Simulation summary

The reaction SiH(NMe2)3 → SiH(NMe2)2* + NMe2* (dissociative adsorption) on clean m-ZrO2(-111) (in-plane supercell area of 1.33 nm²) was studied in RPBE//r2SCAN+rVV10 (remark: not checked against measurements), where its adsorption energy before reaction (negative if bound) equals 0.78 eV, its reaction energy (from the separated reactants to the product) equals 0.62 eV and its reaction energy (from the separated reactants to the product, at the best site found) equals -0.29 eV. Within HSE06 ΔSCF on r2SCAN geometries, an O atom (neighbours Zn at 1.93 Å (which has 4 O), Zn at 1.95 Å (4 O), Zn at 1.99 Å (4 O), Zn at 2.04 Å (3 O); 2.34 Å from the defect) at an O vacancy holding one H (charge -1; as H on metal; the missing O was bonded to 1 In and 3 Zn; nearest metals Zn at 1.6 Å, Zn at 1.9 Å, In at 2.1 Å, Zn at 2.5 Å and Zn at 3.1 Å) in amorphous indium zinc oxide with an atomic In:Zn ratio of 1:5 (remark: not checked against measurements; a learned potential made the glass; it may ionize in a larger cell; metals trap two of the electrons, and in HSE06 such forms are almost never as stable as charge +1; without the cell's charged background, about 0.2 eV higher per unit of positive charge) is found to have a core-level O 1s binding-energy shift (relative to its element's mean in the defect-free film) of -0.06 eV. Within r2SCAN meta-GGA, an H atom (of a hydroxyl; nearest O at 0.978 and 1.93 Å; its O has Ga at 2.12 Å (which has 4 O), In at 2.15 Å (6 O), In at 2.24 Å (6 O)) at an O vacancy holding two H (charge +2; as one H on metal and a hydroxyl; the missing O was bonded to 2 In and 2 Ga; nearest metals Ga at 2.0 Å, In at 2.3 Å, Ga at 2.3 Å, In at 3.0 Å and In at 3.3 Å) in amorphous indium gallium oxide with an atomic In:Ga ratio of 1:1 (remark: such values missed their lab check, which had only other elements; a learned potential made the glass) is found to have a quadrupole coupling C_Q of ²H of 0.254 MHz and a field-gradient asymmetry η of 0.01. the transfer of one hydrogen atom from adsorbed Mo(NH2)(PF3)2 to the Mo/N-terminated β-Mo2N(001) surface to leave adsorbed Mo(NH)(PF3)2 was studied in RPBE//rev-vdW-DF2 (remark: this method puts whole depositions too far uphill), where its reaction energy (each species adsorbed separately) equals -0.06 eV. A defect pair of an aluminum-for-lanthanum substitution and a hafnium-for-lanthanum substitution (Al_La–Hf_La) in hexagonal lanthanum oxide in P-3m1, no. 164 (charge +1, atom: Al with 4 O at 1.77 to 1.81 Å, part of the defect) was studied in r2SCAN meta-GGA, where its Bader charge of Al (ground state) equals 2.46 e. Within r2SCAN+rVV10, the Sb_n cluster (n = 5) on a clean wurtzite ZnO(10-10) slab (lowest-energy structure found, unreacted with the surface) (remark: this method missed its lab check) is found to have a binding energy per atom against isolated adatoms (positive if bound) of 0.91 eV, an energy to detach one atom as an isolated adatom of 0.66 eV, a binding energy per atom against free atoms (positive if bound) of 2.71 eV and an energy to split into adsorbed clusters of 3 and 2 atoms of 0.49 eV. Within optB88-vdW on rev-vdW-DF2 geometries, an ordered monolayer of the phosphonic acid C11H26NO3P (R-PO(OH)2 → RPO3H* + ½ H2, R = 11-aminoundecyl) on pristine Rh(111) (remark: this kind of calculation missed its lab check) is found to have a packing density with the lowest energy per molecule (out of 3.22, 4.02 and 4.6) of 4.02 molecules/nm². An O atom (neighbours Ga at 1.88 Å (which has 3 O), Zn at 1.95 Å (5 O), Zn at 2.06 Å (4 O), In at 2.18 Å (6 O); 2.83 Å from the defect) at an O vacancy (charge +1; the missing O was bonded to 3 Ga; nearest metals Ga at 1.8 Å, Ga at 1.9 Å, Ga at 2.2 Å, Zn at 2.8 Å and Ga at 3.5 Å) in amorphous multicomponent oxide with In, Ga and Zn cations in a mole ratio of 1:2:1 was studied in LAK on r2SCAN geometries (remark: a learned potential made the glass; this form is never the stable one in HSE06), where its net s spin on the atom (in its PAW sphere) equals 0.007 electrons and its net p spin on the atom (in its PAW sphere) equals 0.054 electrons. An O atom (bonded to 2 Ga and 1 Zn; 2.80 Å from the defect) at an O vacancy holding one H (charge +1; as H on metal; the missing O was bonded to 2 Ga and 1 Zn; nearest metals Ga at 2.1 Å, Zn at 2.4 Å, Ga at 2.5 Å, Ga at 2.6 Å and Zn at 3.2 Å) in amorphous gallium zinc oxide with an atomic Ga:Zn ratio of 2:1 was studied in r2SCAN meta-GGA (remark: such values missed their lab check; a learned potential made the glass), where its quadrupole coupling C_Q of ¹⁷O equals 5.85 MHz and its field-gradient asymmetry η equals 0.80. An O atom (bonded to 4 Zn; 3.20 Å from the defect) at an O vacancy holding one H (charge +1; as H on metal; the missing O was bonded to 4 Zn; nearest metals Zn at 1.8 Å, Zn at 1.9 Å, Zn at 2.6 Å, Zn at 2.7 Å and Zn at 3.1 Å) in amorphous gallium zinc oxide with an atomic Ga:Zn ratio of 1:5 was studied in r2SCAN meta-GGA (remark: not checked against measurements; a learned potential made the glass; without the cell's charged background, about 0.2 eV higher per unit of positive charge; with the core hole its sign may differ), where its initial-state O 1s binding-energy shift (relative to its element's mean in the defect-free film) equals -0.14 eV and its initial-state O 1s binding-energy shift (relative to the same atom without the defect) equals -0.14 eV. Within B2GP-PLYP-D3(BJ)//ωB97X-D3(BJ), gaseous Ru(CO)(tBu-dad)⁻ (doublet, anion of: carbonyl(1,4-di-tert-butyl-1,4-diazabutadiene)ruthenium) is found to have an electronic energy of the quartet relative to the doublet of 0.20 eV. Within DD-PBE0 on HSE06 geometries, a platinum-for-aluminum substitution (Pt_Al) in corundum (alumina) (charge -1, spin 1, about C3 symmetry, nucleus: O with 4 Al at 1.85 to 1.99 Å, 4.8 Å from the atom with the most spin, mean of 3 alike) is found to have an isotropic ¹⁷O hyperfine coupling a of -1.51 MHz, an axial ¹⁷O hyperfine coupling b (A∥ = a + 2b) of -0.43 MHz, a quadrupole coupling eQVzz/h of ¹⁷O of 2.85 MHz and a net spin on the atom (in its Voronoi cell) of 0.004 electrons. Within HSE06 on r2SCAN geometries, 4H-SiC (P63mc) with Ti on 1.56% of the Si sites (7.6×10²⁰ cm⁻³) (periodic array of neutral dopants, site beside 4 C (quasi-cubic), at the undoped r2SCAN lattice, site symmetry 3m, no spin-orbit coupling) (remark: not checked against measurements; another form is close in energy, and other methods may prefer it) is found to have a shift on doping of the lowest level into which the conduction band edge splits of -0.082 eV, a spectral weight of the lowest level into which the conduction band edge splits of 47 %, a shift on doping of the second-lowest level into which the conduction band edge splits of 0.009 eV and a spectral weight of the second-lowest level into which the conduction band edge splits of 46 %. the aqueous cleavage of the Si-O bond of Si(OH)2-O in the ring Si(OH)2O(SiH2O)3 (a cluster model of SiO2) by HF with HCl (microsolvated by 3 additional H2O, c(preassociated etchant) = 1 mol/L, associative path) was studied in PBE0-D3(BJ)/SMD//B3LYP-D4 (remark: this method missed its lab check; in ωB97M-V/SMD it lies below a neighboring minimum, so is no barrier from that side), where its Gibbs energy of the third transition state relative to the separated reactants (H transfer, 25 °C) equals 48.5 kJ/mol and its Gibbs energy of the fourth transition state relative to the separated reactants (Si-O breaks, 25 °C) equals 48.5 kJ/mol. Al_Si at the 90° Shockley partial in Si (silicon) in Fd-3m, no. 227 (Burgers vector 1/6⟨112⟩, line along ⟨110⟩, glide plane (111), core structure: glide set, with the single-period reconstruction, one defect per 15.4 Å of line) was studied in dielectric-dependent r2SCAN hybrid on r2SCAN geometries (remark: the same calculation in r2SCAN missed its lab check), where its binding energy to the dislocation (positive if they attract, charge -1) equals 0.48 eV. A cobalt-for-boron substitution (Co_B) in c-boron nitride (spin magnetic moments of 2 and 3 μB in charge states 0 and -1, respectively) was studied in DD-r2SCAN (remark: such values missed their lab check), where its emission width at 0 K (electron capture at charge 0) equals 0.60 eV and its emission width at 0 K (hole capture at charge -1) equals 0.55 eV. Within HSE06 ΔSCF on r2SCAN+rVV10 geometries, a Ga atom (bonded to 3 C, and to O of the surface) of intact adsorbed GaEt3 on β-Si3N4 (0001) facet functionalized with OH at 6.0/nm² and NH at 6.0/nm² (surface coverage 0.67 nm⁻²) (remark: its lab check passed, but had no case like this; the surface is metastable, as it has a lower form; its calibration, in a metal, may not carry over) is found to have a core-level Ga 2p3/2 binding energy (from the vacuum level of the adsorbate-free surface, calibrated to one measured line) of 1121.53 eV. Within r2SCAN meta-GGA, an O atom (bonded to 1 In and 2 Ga; 3.18 Å from the defect) at an O vacancy (charge +2; the missing O was bonded to 2 In and 2 Ga; nearest metals Ga at 1.7 Å, Ga at 2.2 Å, In at 2.5 Å, In at 2.9 Å and Ga at 3.1 Å) in amorphous indium gallium oxide with an atomic In:Ga ratio of 1:5 (remark: not checked against measurements; a learned potential made the glass; includes a lasting rearrangement of the glass; without the cell's charged background, about 0.2 eV higher per unit of positive charge; with the core hole its sign may differ) is found to have an initial-state O 1s binding-energy shift (relative to its element's mean in the defect-free film) of -0.03 eV and an initial-state O 1s binding-energy shift (relative to the same atom without the defect) of 0.07 eV. Within r2SCAN meta-GGA, a periodically ordered alloy containing 1 O_N per 8 N lattice sites in AlN (aluminum nitride) in P63mc, no. 186 (wurtzite-type Al8N7O, charge-neutral Cm cell, (10-10)[-12-10] shear with the remaining stresses relaxed to zero) (remark: the cell distorts with no load, and only one orientation of that was followed) is found to have a distance between the Al-N neighbours that the load stretches most (at 0% shear strain) of 1.896 Å, a distance between the Al-N neighbours that the load stretches most (at 1.4% shear strain) of 1.909 Å, a distance between the Al-N neighbours that the load stretches most (at 3.5% shear strain) of 1.923 Å, a distance between the Al-N neighbours that the load stretches most (at 7% shear strain) of 1.943 Å, a distance between the Al-N neighbours that the load stretches most (at 10.5% shear strain) of 1.962 Å and a distance between the Al-N neighbours that the load stretches most (at 14% shear strain) of 1.980 Å. the Ir(cod)(Cp)* → Ir(cyclo-CCH2CH2CHCHCH2CH2CH)(Cp)* + H* step on Ir(211) (cod: 1,5-cyclooctadiene) was studied in harmonic transition-state theory on RPBE//rev-vdW-DF2 (remark: an adsorbate's ring lies on the surface, and has nearly left its metal; the barrier may be far too high, as the path may not begin at the reactant's lowest pose), where its log10 of the forward rate constant in s⁻¹ (200 °C) equals 2.2, its log10 of the forward rate constant in s⁻¹ (300 °C) equals 4.1 and its log10 of the forward rate constant in s⁻¹ (400 °C) equals 5.4. Within PBEsol on rescaled r2SCAN geometries, the Cu-N pair (Cu on Ru's site and interstitial N) in Ru in P63/mmc (96-site supercell, 4.46 Å apart, sharing 1 host neighbour, N beside 6 Ru) (remark: not checked against measurements; may not be converged with the k-mesh) is found to have a binding energy (positive if they attract) of 0.041 eV. a slab model of the tetragonal ZrO2 (101) surface (P42/nmc, free-standing, 6 cation layers) (indexed on a 3.6 × 3.6 × 5.2 Å cell, with 2 H2O taken up on each face, doped with 1 Al for Zr and 1 interstitial H per 45 Å² cell, dopants in the middle layers) was studied in LDA on r2SCAN+rVV10 geometries (remark: not checked against measurements; the doped film is only metastable), where its solution energy (taking up corundum and H2O and giving off monoclinic ZrO2) equals 1.139 eV per Al. A Ga atom (neighbours O at 1.83, 1.88 and 1.89 Å; H at 1.58 Å; nearest metal In at 3.07 Å; 1.58 Å from the defect) at an O vacancy holding two H (charge 0; as two H on metals; the missing O was bonded to 2 In and 2 Ga; nearest metals Ga at 1.6 Å, Ga at 1.9 Å, In at 2.9 Å, In at 3.4 Å and In at 3.5 Å) in amorphous multicomponent oxide with In, Ga and Zn cations in a mole ratio of 3:2:1 was studied in LAK on r2SCAN geometries (remark: such values missed their lab check; a learned potential made the glass; includes a lasting rearrangement of the glass), where its quadrupole coupling C_Q of ⁷¹Ga equals 17.5 MHz and its field-gradient asymmetry η equals 0.68. Within LAK on r2SCAN geometries, a Zn atom (bonded to 4 O; 3.16 Å from the defect) at interstitial H (charge -1; as H on metal; nearest metals Zn at 1.7 Å, In at 2.0 Å, Zn at 2.5 Å, Zn at 3.2 Å and In at 3.3 Å) in amorphous In-Zn oxide (In:Zn = 5:1) (remark: such values missed their lab check; a learned potential made the glass; usually not the lowest form at this charge) is found to have a quadrupole coupling C_Q of ⁶⁷Zn of -10.4 MHz.